First-principles data

Calculations on Rb2Cu2TeS [P21/m] with DFT-HSE06 yield a theoretical minimum direct energy gap of 2.68 eV.